Al4N3P in Pm by r²SCAN0 -> computed smallest valence-to-conduction band gap at the same k-point 2.455 eV
B2GaInN4 in I-42m, uniaxial [001] strain of -1.6% by DFT-HSE06 -> computed smallest valence-to-conduction band gap at the same k-point 3.431 eV
BIn3N2P2 in P-4m2, biaxially strained by +1.5% in the (001) plane by HISS+SOC (remark: doubtful) -> computed smallest valence-to-conduction band gap at the same k-point 0.213 eV
Cu2O2Sr in I41/amd, uniaxial [001] strain of -2% by DFT-HSE06 -> computed smallest valence-to-conduction band gap at the same k-point 3.214 eV [experimental value: unstrained Cu2O2Sr (tetragonal, I41/amd): band gap 3.3 eV (direct)]